Calculated properties

compound & space group & theory & V/N [A^3/atom] \\
\hline
K2AuI & P2_1/m & r2SCAN+rVV10 & 36 \\